Calculated properties

crystal	method	remark	result
O2 on Ru(0001) with 1/4 ML O*	HSE06 (VASP)	-	Ea for O2 dissociation 0.00 eV; O2 dissociative adsorption energy E_ads -3.62 eV; φ of the starting surface before O2 is added 5.18 eV
O on Co/Ni/Co(0001) (ε = -4.5%)	the mean of r2SCAN and BEEF-vdW	-	O adsorption energy at 1/4 ML coverage -2.40 eV; differential O adsorption energy from 1/4 to 1/2 ML -1.27 eV; energy of interchanging the first and second layers of the O-covered surface 0.15 eV per atom
oxygen on Mo(110), after 10 L of O2 at 300 K	r2SCAN (VASP)	-	adsorption energy of the last O atoms added -4.44 eV; average E_ads of O -4.30 eV
Al(GeH3) insertion into H3Si-GeH3	CCSD(T) (Psi4, basis: cc-pV(T+d)Z)	-	ΔE of reaction -123.35 kJ mol⁻¹
a Σ9(221) grain boundary in Cu with O in hole 1	LDA (CP2K, on a learned potential's structure)	-	resistance-area product 0.794 fΩ m²
vanadium (110) surface with adsorbed O from an O2 exposure of 100 × 10⁻⁶ Torr·s at 350 K	the mean of r2SCAN and BEEF-vdW	a bulk oxide is more stable	adsorption energy of the last O atoms added -2.47 eV; average E_ads of O -4.30 eV
atom of sulfur inserted among 1 Ti and 4 Si neighbours in a void of the amorphous Ti0.50Si0.50 contact film on Si (sample no. 1, site no. 2)	r2SCAN (VASP, relaxed, cutoff ev: 450, datasets: semicore)	-	ΔE_seg (bulk reference) -2.57 eV; n-SBH change 0.057 eV; dopant-induced volume change ΔV 10.1 Å³
model 2 of the Σ17(410) Cu grain boundary	r2SCAN meta-GGA	-	grain boundary formation energy 1.215 J/m²; excess free volume 0.297 Å
amorphous Ti0.50Si0.50 contact on Si (wide sample 6) with P in place of the Si atom at site 24 in the film (adjacent to 7 Ti and 2 Si)	a tunnelling model on HSE06 + spin-orbit coupling	-	decimal logarithm of the specific contact resistivity in ohm cm² -8.99
O jump along the O–Si(4+)–O linkage around site 12 (∠Si–O–Si = 138° and 133°) in Si(001)–SiO2 interface model B strained by +2.0%	HSE06 (VASP, on relaxed structures, arrangements: 6, cutoff ev: 600, fock grid: Normal, force limit: 0.015)	-	final-state energy relative to the initial state of the hop -0.470 eV
S-doped Ru (10-15) GB (substitutional, loose site)	r2SCAN meta-GGA	-	ΔE_seg per defect -1.32 eV; grain boundary formation energy 1.25 J/m²; excess free volume 0.691 Å; resistance-area product 0.737 fΩ m²
Σ3(111) GB in Mo with O segregated to the small-volume substitutional site	r2SCAN (CP2K, on a learned potential's structure, mesh ang: 28, transmission mesh ang: 130)	-	resistance-area product 1.045 fΩ m²
oxygen on a monolayer of Mo on Rh on Os(0001)	the mean of r2SCAN and BEEF-vdW	-	O adsorption energy at 1/4 ML coverage -4.16 eV; differential O adsorption energy from 1/4 to 1/2 ML -4.06 eV; energy of adsorption of additional oxygen from 1/2 up to 1 monolayer coverage -3.64 eV; Δφ(θ = 1/4 ML) -0.09 eV; ω⊥ of adsorbed O at θ = 1/4 ML 514 1/cm; energy of interchanging the first and second layers of the O-covered surface 0.64 eV per atom
Sb for Si in plane 2 (site 1, with 4 Si as neighbours) at a contact of amorphous Ti0.50Si0.50 on Si, sample 15	a tunnelling model on HSE06 + spin-orbit coupling	-	decimal logarithm of the specific contact resistivity in ohm cm² -9.21
B(OH) insertion into H3C-SiH3	CCSD(T) at the basis limit	-	barrier to insertion 114.23 kJ mol⁻¹; ΔE of reaction -202.03 kJ mol⁻¹; singlet–triplet splitting of the attacking species 299.75 kJ mol⁻¹
SiHF insertion into H3Si-OH	CCSD(T) at the basis limit	-	binding energy (BE) of the intermediate complex 48.47 kJ mol⁻¹; barrier to insertion -15.79 kJ mol⁻¹; ΔE of reaction -208.81 kJ mol⁻¹
Si⁰–Si³⁺–O diffusion pathway of argon for entry 7 (2.35 Å Si–Si bond, 131° Si–O–Si angle) in model F of the thick interface between (001)-oriented silicon and SiO2	HSE06 (VASP, on relaxed structures, cutoff ev: 550, fock grid: Normal)	-	formation energy referenced to the atom in crystalline Si -5.87 eV
AlH insertion into H3Ge-NH2	CCSD(T) at the basis limit	-	binding energy (BE) of the intermediate complex 59.23 kJ mol⁻¹; barrier to insertion -0.57 kJ mol⁻¹; ΔE of reaction -243.15 kJ mol⁻¹
substitutional As on Si site 1 (3 Ti, 2 Ge and 1 Si neighbors) in plane 1 of the amorphous Ti0.62(Si,Ge)0.38/Si0.5Ge0.5 interface (sample 3)	r2SCAN (VASP, unrelaxed, k points: 4)	-	ΔE_seg (bulk reference) -1.35 eV; n-SBH change -0.107 eV
oxygen on Ru_ML/Re(0001) exposed to 3 L O2 at 350 K	kinetic Monte Carlo on the mean of r2SCAN and BEEF-vdW	a saddle wasn't confirmed	Θ(O) 0.30 ML
a Σ11(332) grain boundary in Mo with C in hole 1	LDA (VASP, on a learned potential's structure, mesh ang: 32)	-	ΔE_seg per defect -2.26 eV
Ge diffusion hop via O-C-O, with C occupying the Si⁴⁺ site, at a +4.0%-strained SiO2/Si(001) interface (model A, around site 10, ∠Si-O-Si = 134° and 118°)	HSE06 hybrid DFT	-	activation barrier Ea for the diffusion jump 0.47 eV
CF2 insertion into H3Si-OH	CCSD(T) (Psi4, jul-cc-pV(D+d)Z)	-	barrier to insertion 49.34 kJ mol⁻¹
amorphous SiO2 (structure E, charge -1) with F migrating along O-Si⁴⁺-O around site 33 (Si-O-Si bridge angles 121° and 164°)	r2SCAN (CP2K, on a learned potential's structure)	-	activation barrier Ea for the diffusion jump 2.41 eV
atom of sulfur inserted among 1 Hf and 5 Si neighbours in a void of the amorphous Hf0.50Si0.50 contact film on Si (sample no. 4, site no. 3)	r2SCAN (VASP, relaxed, k points: 4, spin orbit: False)	-	ΔE_seg (bulk reference) -3.03 eV; n-SBH change -0.095 eV; dopant-induced volume change ΔV 11.2 Å³
oxygen on a monolayer of Ti on Ir on Pt(111) at +0.6% strain	HSE06 (VASP, free layers: 2, layers: 4)	-	O adsorption energy at 1/4 ML coverage -7.30 eV; Δφ(θ = 1/4 ML) 0.44 eV
oxygen on a monolayer of Mo on Pt(111)	r2SCAN (VASP, four layers)	-	O adsorption energy at 1/4 ML coverage -4.37 eV; differential O adsorption energy from 1/4 to 1/2 ML -4.37 eV
single sulfur hop from O past Si(IV) to the S atom that replaces O in noncrystalline SiO2 (structural model E, site 70, 129° and 126° Si-O-Si linkages)	HSE06 hybrid DFT	-	activation barrier Ea for the diffusion jump 1.59 eV
reaction HF + H3Si–OH → products	CCSD(T) (PySCF, jul-cc-pV(D+d)Z)	-	E_act 0.760 eV
As-for-Si substitution in layer 1 of wide a-Ti0.50Si0.50/Si interface sample 5 (site 7, NN: 1 Ti + 3 Si)	HSE06 (VASP, unrelaxed)	-	ΔE_seg (bulk reference) -0.62 eV; n-SBH change -0.128 eV
Ga substituting for Si in plane 2 (site 1, 4 Si neighbors) at the a-Ti0.33Si0.67/Si interface, sample 2	a tunnelling model on HSE06 + spin-orbit coupling	-	decimal logarithm of the specific contact resistivity in ohm cm² -8.94
O on Fe/Co/Fe(110) (ε = +3%)	HSE06 (VASP)	-	O adsorption energy at 1/4 ML coverage -3.78 eV; Δφ(θ = 1/4 ML) 0.40 eV